Crystal; Case; Functional; Remark; Result
α-cristobalite SiO₂(101) with a single-silanol density of 4.9 nm⁻²; band of the O-H stretch of weakly hydrogen-bonded OH bonded to Si (2 modes per cell) at the reacting site after the step Al-O-H* + HfCl4 → Al-O-HfCl3* + HCl (earlier: AlMe3 monomer binds at O-H and loses Me as CH4, then H2O replaces the grafted group's Me with OH, releasing CH4 (twice)), supercell cross-section 1.6 nm²; DFT-PBEsol; the product may have lower forms; average length of the stretching bonds 0.981 Å
(0001) surface of β-Si₃N₄ bearing 6.0 NH₂ and 6.0 NH per square nanometer; band of the N-H stretch of weakly hydrogen-bonded NH bonded to two Si (one mode per cell) at the reacting site after the step N-HfCl3* + N2H4 → N-HfCl2(NHNH2)* + HCl (earlier: HfCl4 binds at N-H and loses Cl as HCl), supercell cross-section 1.5 nm²; r2SCAN+rVV10; the product may have lower forms; "average length of the stretching bonds 1.019 Å; bond-parallel Cartesian force constant k∥ between the two bonded atoms 39.1 eV/Å²; hydrogen-bonded H···Cl separation 2.67 Å"